Formula	System	Theory	Remark	Vacuum level with the adsorbate relative to that of the adsorbate-free surface [eV]
(-111)-oriented monoclinic ZrO2 after surface hydroxylation (4.5 × 10¹⁴ OH/cm² in bridging sites)	intact adsorbed SiMe3(NHSiMe3), coverage 0.75 per nm²	r2SCAN on r2SCAN+rVV10 geometries	a bond of the surface opens	-0.37
α-cristobalite SiO2(101) with 4.9 Q³ silanols/nm²	adsorbed product of the step O-H* + Sn(NMe2)4 → O-Sn(NMe2)3* + HNMe2, coverage 0.61 per nm²	r2SCAN on r2SCAN+rVV10 geometries	the product may have lower forms	-1.12
hydroxylated monoclinic HfO2(-111), with 2.3 terminal OH and 2.3 bridging OH per nm²	intact adsorbed acetylacetone (enol), coverage 0.76 per nm²	r2SCAN on r2SCAN+rVV10 geometries	at best metastable, as a reacted form is lower; a bond of the surface opens	-0.39
bare a-InGaZnO4 surface	intact adsorbed H2S, coverage 0.86 per nm²	r2SCAN on r2SCAN+rVV10 geometries	one small patch, and a learned potential made the glass; at best metastable, as a reacted form is lower	-0.13
bare a-Al2O3 surface	reacted H2O (split into OH (on Al) and H (on O)), coverage 0.90 per nm²	r2SCAN on r2SCAN+rVV10 geometries	one small patch, and a learned potential made the glass; other products may be lower	-0.22
bare (010) face of beta-Ga2O3	reacted hexafluoroacetylacetone (enol) (split into C5HF6O2 (on Ga and O) and H (on O)), coverage 0.73 per nm²	r2SCAN on r2SCAN+rVV10 geometries	the surface is metastable, as it has a lower form; other products may be lower	0.11
hydroxylated (111)-oriented MgO slab with 13.1 bridged OH groups per nm²	intact adsorbed SiCl4, coverage 1.09 per nm²	r2SCAN on r2SCAN+rVV10 geometries	a bond of the surface opens	3.05
bare (0001) face of beta-Si3N4	intact adsorbed EtSH, coverage 0.67 per nm²	r2SCAN on r2SCAN+rVV10 geometries	the surface is metastable, as it has a lower form; at best metastable, as a reacted form is lower	-0.86
adsorbate-free Si(100) with buckled Si-Si dimers in a p(2×2) arrangement	intact adsorbed InCl3, coverage 0.85 per nm²	r2SCAN on r2SCAN+rVV10 geometries	partly dissociated, with a bond stretched by over 18%; at best metastable, as a reacted form is lower	0.60
AlN(0001) with its top Al layer fully capped by NH2 and NH3 in a 3:1 ratio	intact adsorbed BF3, coverage 1.00 per nm²	r2SCAN on r2SCAN+rVV10 geometries	the slab has an unscreened polarization field	1.43